With DFT-PBEsol, we obtain for a (100)-oriented film of CoZnSn (~10 Å thick, indexed on the ordered crystal's axes, outermost Co replaced by Fe) a mean distance to the nearest neighbour of 2.447 Å, a height between the outermost atoms of 8.783 Å and a distance from a replaced site to the nearest atom of the rest of the film of 2.397 Å.
Calculations on the (0001) surface of NbMo3 in R-3m (4.6 Å film) with DFT-r2SCAN yield a mean distance to the nearest neighbour of 2.481 Å, a distance between the film's outermost nuclei of 3.311 Å and a shortest distance between two atoms of 2.378 Å.